First-principles data

r2SCAN gives LaAg(SO4)2 (P-1) an elastic stiffness constant C24 of -8.7 GPa, an elastic stiffness constant C25 of 4.7 GPa, an elastic stiffness constant C26 of 2.7 GPa, an elastic stiffness constant C34 of -8.2 GPa, an elastic stiffness constant C35 of 0.6 GPa and an elastic stiffness constant C36 of -5.5 GPa. r²SCAN+rVV10 gives Sr6Ge2ON (Fm-3m, cubic) an elastic stiffness constant C11 of 95.0 GPa, an elastic stiffness constant C12 of 29.4 GPa and an elastic stiffness constant C44 of 36.7 GPa.